Calculated properties

Formula & Symmetry & Theory & Remark & Result \\
\hline
BaNi₂P₂ & I4/mmm & r²SCAN & metallic, and in good metals electrons carry most of the heat & electronic part of the thermal conductivity at 300 K derived from the electrical resistivity via the W–F law 22 W/(m·K); K/μ 1.99; longitudinal speed of sound 4.85 km s⁻¹; transverse elastic wave velocity vt 2.66 km s⁻¹; average elastic wave velocity vm 2.97 km s⁻¹; Debye temperature θD 335 K; minimum phonon thermal conductivity 0.81 W/(m·K) \\
PdSr₂Zn & R3m & r2SCAN+rVV10 & metallic, and in good metals electrons carry most of the heat & charge-carrier thermal conductivity LσT at 300 K calculated with r²SCAN 54 W/(m·K); K/μ 2.59; longitudinal speed of sound 3.05 km s⁻¹; transverse elastic wave velocity vt 1.54 km s⁻¹; average elastic wave velocity vm 1.72 km s⁻¹; Debye temperature θD 161 K; minimum phonon thermal conductivity 0.33 W/(m·K) \\
BRu & Immm & r²SCAN & metallic, and in good metals electrons carry most of the heat & electronic part of the thermal conductivity at 300 K derived from the electrical resistivity via the W–F law 110 W/(m·K); K/μ 1.95; longitudinal speed of sound 7.54 km s⁻¹; transverse elastic wave velocity vt 4.16 km s⁻¹; average elastic wave velocity vm 4.64 km s⁻¹; Debye temperature θD 636 K; minimum phonon thermal conductivity 1.9 W/(m·K) \\
Ag₃Al₂Au₃ & P6̄2m & r²SCAN & metallic, and in good metals electrons carry most of the heat & electronic part of the thermal conductivity at 300 K derived from the electrical resistivity via the W–F law 64 W/(m·K); K/μ 3.19; longitudinal speed of sound 3.86 km s⁻¹; transverse elastic wave velocity vt 1.82 km s⁻¹; average elastic wave velocity vm 2.04 km s⁻¹; Debye temperature θD 237 K; minimum phonon thermal conductivity 0.63 W/(m·K) \\
HfMg₃Sc₄ & P4/mmm & r²SCAN & metallic, and in good metals electrons carry most of the heat & electronic part of the thermal conductivity at 300 K derived from the electrical resistivity via the W–F law 16 W/(m·K); K/μ 1.68; longitudinal speed of sound 5.13 km s⁻¹; transverse elastic wave velocity vt 2.95 km s⁻¹; average elastic wave velocity vm 3.28 km s⁻¹; Debye temperature θD 341 K; minimum phonon thermal conductivity 0.75 W/(m·K) \\
ordered LaTe₀.₅S₀.₅ & R3̄m & r2SCAN+rVV10 & metallic, and in good metals electrons carry most of the heat & PBEsol Wiedemann-Franz electronic thermal conductivity κel at 300 K 20 W/(m·K); K/μ 1.99; longitudinal speed of sound 4.37 km s⁻¹; transverse elastic wave velocity vt 2.40 km s⁻¹; average elastic wave velocity vm 2.68 km s⁻¹; Debye temperature θD 258 K; minimum phonon thermal conductivity 0.54 W/(m·K) \\
Ag₂In₂MgSr & P3̄m1 & r²SCAN & metallic, and in good metals electrons carry most of the heat & electronic part of the thermal conductivity at 300 K derived from the electrical resistivity via the W–F law 44 W/(m·K); K/μ 2.11; longitudinal speed of sound 3.61 km s⁻¹; transverse elastic wave velocity vt 1.94 km s⁻¹; average elastic wave velocity vm 2.17 km s⁻¹; Debye temperature θD 221 K; minimum phonon thermal conductivity 0.49 W/(m·K) \\
Pd₇Zn & Fm3̄m & r²SCAN & metallic, and in good metals electrons carry most of the heat & electronic part of the thermal conductivity at 300 K derived from the electrical resistivity via the W–F law 69 W/(m·K); K/μ 3.51; longitudinal speed of sound 4.64 km s⁻¹; transverse elastic wave velocity vt 2.11 km s⁻¹; average elastic wave velocity vm 2.38 km s⁻¹; Debye temperature θD 289 K; minimum phonon thermal conductivity 0.82 W/(m·K) \\
ordered TiIn₀.₂Al₀.₈ & P4/mmm & r²SCAN & metallic, and in good metals electrons carry most of the heat & electronic part of the thermal conductivity at 300 K derived from the electrical resistivity via the W–F law 37 W/(m·K); K/μ 1.66; longitudinal speed of sound 6.79 km s⁻¹; transverse elastic wave velocity vt 3.92 km s⁻¹; average elastic wave velocity vm 4.35 km s⁻¹; Debye temperature θD 508 K; minimum phonon thermal conductivity 1.2 W/(m·K) \\
ScRhSb & F-43m & r²SCAN & metallic, and in good metals electrons carry most of the heat & electronic part of the thermal conductivity at 300 K derived from the electrical resistivity via the W–F law 25 W/(m·K); K/μ 2.54; longitudinal speed of sound 5.09 km s⁻¹; transverse elastic wave velocity vt 2.59 km s⁻¹; average elastic wave velocity vm 2.90 km s⁻¹; Debye temperature θD 315 K; minimum phonon thermal conductivity 0.76 W/(m·K) \\
Sc₂SeSi & R3̄m & r²SCAN & metallic, and in good metals electrons carry most of the heat & electronic part of the thermal conductivity at 300 K derived from the electrical resistivity via the W–F law 33 W/(m·K); K/μ 1.64; longitudinal speed of sound 6.03 km s⁻¹; transverse elastic wave velocity vt 3.50 km s⁻¹; average elastic wave velocity vm 3.88 km s⁻¹; Debye temperature θD 421 K; minimum phonon thermal conductivity 0.96 W/(m·K) \\
L12 Fe₃Ga & Pm3̄m & r²SCAN & metallic, and in good metals electrons carry most of the heat & PBEsol Wiedemann-Franz electronic thermal conductivity κel at 300 K 33 W/(m·K); K/μ 2.82; longitudinal speed of sound 5.61 km s⁻¹; transverse elastic wave velocity vt 2.76 km s⁻¹; average elastic wave velocity vm 3.09 km s⁻¹; Debye temperature θD 402 K; minimum phonon thermal conductivity 1.2 W/(m·K) \\
AlGaPt₂Sr & I4̄m2 & r²SCAN & metallic, and in good metals electrons carry most of the heat & electronic part of the thermal conductivity at 300 K derived from the electrical resistivity via the W–F law 58 W/(m·K); K/μ 3.39; longitudinal speed of sound 3.80 km s⁻¹; transverse elastic wave velocity vt 1.75 km s⁻¹; average elastic wave velocity vm 1.97 km s⁻¹; Debye temperature θD 217 K; minimum phonon thermal conductivity 0.55 W/(m·K) \\
Mo₇Ta & P4/mmm & r²SCAN & metallic, and in good metals electrons carry most of the heat & electronic part of the thermal conductivity at 300 K derived from the electrical resistivity via the W–F law 110 W/(m·K); K/μ 2.18; longitudinal speed of sound 6.19 km s⁻¹; transverse elastic wave velocity vt 3.30 km s⁻¹; average elastic wave velocity vm 3.69 km s⁻¹; Debye temperature θD 437 K; minimum phonon thermal conductivity 1.1 W/(m·K) \\
In₅Sr & P6/mmm & r²SCAN & metallic, and in good metals electrons carry most of the heat & electronic part of the thermal conductivity at 300 K derived from the electrical resistivity via the W–F law 19 W/(m·K); K/μ 2.76; longitudinal speed of sound 2.89 km s⁻¹; transverse elastic wave velocity vt 1.43 km s⁻¹; average elastic wave velocity vm 1.61 km s⁻¹; Debye temperature θD 158 K; minimum phonon thermal conductivity 0.35 W/(m·K) \\
Pd₄Si₃Sr₂Zn & P4̄m2 & r²SCAN & metallic, and in good metals electrons carry most of the heat & electronic part of the thermal conductivity at 300 K derived from the electrical resistivity via the W–F law 18 W/(m·K); K/μ 3.13; longitudinal speed of sound 4.68 km s⁻¹; transverse elastic wave velocity vt 2.22 km s⁻¹; average elastic wave velocity vm 2.49 km s⁻¹; Debye temperature θD 280 K; minimum phonon thermal conductivity 0.72 W/(m·K) \\